Simulation summary

Al2GaScCa4O10 [P21/c, #14], (411)-oriented surface by r2SCAN meta-GGA => specific surface energy 1.45 J m-2
La4Te3 [I-43d, #220], (100)-oriented surface by r2SCAN+rVV10 => specific surface energy 0.93 J m-2
MoTiN2 [Pmm2, #25], (001)-oriented surface by r2SCAN meta-GGA => specific surface energy 3.21 J m-2
BeZnPN3 [Cc, #9], (100)-oriented surface by r2SCAN meta-GGA => specific surface energy 1.41 J m-2
FeZr6Br12 [R-3], (02-21) surface by r2SCAN+rVV10 => specific surface energy 0.26 J m-2
Cd4MgO5 [I4/m, #87], (001)-oriented surface by r2SCAN meta-GGA => specific surface energy 0.78 J m-2
Bi8Pb4Ni4Rb [P21, #4], (100)-oriented surface, nonmagnetic calculation by r2SCAN meta-GGA => specific surface energy 0.08 J m-2
Sc5PtBi5PbSr12O36 [P1, #1], (01-1)-oriented surface by r2SCAN meta-GGA (remark: may be polar) => specific surface energy 1.30 J m-2
face-centered cubic thulium, (331)-oriented surface by r2SCAN meta-GGA => specific surface energy 1.19 J m-2
Zr2Al2S2F7 [I4/mmm, #139], (110)-oriented surface by r2SCAN meta-GGA => specific surface energy 0.72 J m-2
WNbTi2C4 [P63/mmc, #194], (10-11)-oriented surface by r2SCAN meta-GGA => specific surface energy 2.75 J m-2
vanadyl arsenate (VO(AsO4)) [P-1, #2], (001)-oriented surface by r2SCAN+rVV10 => specific surface energy 0.23 J m-2
CoNi3Si8 [I4/mmm], (110) surface, no spin by r2SCAN meta-GGA => specific surface energy 1.51 J m-2
CdAgBa3S3F3 [C222, #21], (312)-oriented surface by r2SCAN meta-GGA => specific surface energy 0.50 J m-2
LaNaSb2O7 [Imma, #74], (010)-oriented surface by r2SCAN meta-GGA => specific surface energy 1.45 J m-2
Zn2PtTa4 [P6222, #180], (11-21)-oriented surface by r2SCAN meta-GGA => specific surface energy 2.53 J m-2